First-principles data

Q: What does r2SCAN+rVV10 shifted to the HSE06 gap give for Ag1 Ba1 Tb1 Te3 in Cmcm?
A: The refractive index at long wavelengths is 2.83, the electronic permittivity is 7.99, the refractive index at 589 nm is 3.21, the birefringence at long wavelengths is 0.070, the birefringence at 589 nm is 0.025 and the onset of direct absorption at 1 per μm is 1.72 eV.

Q: What does r2SCAN give for Ag1 La2 Pt3 Zn4 in P-4m2?
A: The electrons per atom (filled shells, Ag 4d) is 9.8, the band centre from the Fermi level (filled shells, Ag 4d) is -5.28 eV, the electrons per atom (filled shells, Zn 3d) is 10 and the band centre from the Fermi level (filled shells, Zn 3d) is -7.44 eV.

Task: estimate the r2SCAN result for Cu1 Ga5 In1 in P4/mmm.
Answer: interband ε2 (0.5 eV) 131, interband ε2 (0.75 eV) 122, interband ε2 (1 eV) 80, interband ε2 (1.25 eV) 49, interband ε2 (1.5 eV) 34 and interband ε2 (2 eV) 25

Task: estimate the r2SCAN result for Ti2VB6 in P6/mmm.
Answer: elastic constant (C11) 683 GPa, elastic constant (C12) 86.5 GPa, elastic constant (C13) 114 GPa, elastic constant (C33) 468 GPa and elastic constant (C44) 258 GPa